Y₃RhGa₃Sn₂, thin (10-10)-oriented layer, about 12 Å thick (on the ordered crystal's own axes), with Pb for the outermost Sn; optB86b-vdW; electron work function 3.59 eV
AgAuSn [F-43m], (110) surface, 9.0 Å film; DFT (PBEsol); electron work function 4.52 eV
FeCo₂ (11-20) surface [No. 164], 7.9 Å film; HSE06 hybrid DFT; electron work function 4.81 eV
MgNi₂As (010) surface [No. 63], 9.6 Å film; r2SCAN meta-GGA; electron work function 3.74 eV
Mg₂Y₃In (10-10) surface [No. 164], 9.1 Å film; optB86b-vdW; electron work function 3.48 eV
LaMn₂GeSi (100) surface [No. 107], 4.0 Å film; DFT (PBEsol); electron work function 3.79 eV
SrGa₅ (10-10) surface [No. 191], 11.8 Å film; optPBE-vdW; electron work function 4.20 eV
Y2TeSe [P63/mmc], (11-20) surface, 6.1 Å film; DFT (PBEsol); electron work function 2.97 eV
lanthanum cobalt oxide (001) surface [No. 62], 10.8 Å film; BEEF-vdW; electron work function 5.42 eV
Sc₂SbSe (10-10) surface [No. 166], 10.2 Å film; HSE06 hybrid DFT; electron work function 3.70 eV
Ta₂Rh₃ (010) surface [No. 43], 9.8 Å film; DFT-LDA; electron work function 4.50 eV
NbW₂AlN₄ (11-20) surface [No. 156], 7.5 Å film; r2SCAN+SOC; electron work function 3.64 eV
TaW2Mo [F-43m], (110) surface, 11.2 Å film; DFT-LDA; electron work function 4.91 eV
Pd₂CuIn₄ (10-11) surface [No. 166], 10.9 Å film; HSE06 hybrid DFT; electron work function 3.89 eV
Ta₅Cu (110) surface [No. 12], 12.8 Å film; optB88-vdW; electron work function 4.11 eV
LaYAgAl (110) surface [No. 216], 10.4 Å film; DFT-LDA; electron work function 3.38 eV
VMo₂CrN₄ (11-20) surface [No. 156], 5.5 Å film; r2SCAN+rVV10; electron work function 4.16 eV
Ti₅WZn₂ (100) surface [No. 139], 11.3 Å film; BEEF-vdW; electron work function 4.41 eV
NbMoS₃Se [No. 6], isolated sheet, 4 layers; rVV10 (remark: doubtful); electron work function 5.94 eV
Sc₂ZrN₃ (001) surface [No. 71], 4.8 Å film; MS-B86bl; electron work function 1.99 eV
HfZrS₂Se₂, Bi substitutional on Zr in a sheet, 16.7% Bi; r2SCAN meta-GGA; electron work function 6.51 eV
BaHg₂ (110) surface [No. 74], 6.5 Å film; BEEF-vdW; electron work function 3.07 eV
Nb₂Co, thin (101)-oriented layer, about 10 Å thick, with Mn for the outermost Co; DFT-LDA; electron work function 4.41 eV
HfAuIn [P-6m2], (11-20) surface, 7.0 Å film; r2SCAN meta-GGA; electron work function 4.38 eV